Computed values

a-SiO2 terminated by OH at an areal density of 4.1 nm⁻², band of the rock of CH3 bonded to C (mixed with the C-C stretch of CH2 bonded to C and Si; wag of CH2 bonded to C and Si; one mode per cell) at the reacting site after the step O-H* + O-Si(nPr)Cl2* → (O)2Si(nPr)Cl* + HCl (earlier: Si(nPr)Cl3 binds at O-H and loses Cl as HCl), 1.5 nm² surface cell by r2SCAN+rVV10 (remark: not checked against measurements; one small patch, and a learned potential made the glass; the product may have lower forms) → infrared intensity (per cell, field normal to the surface) 0.1 km/mol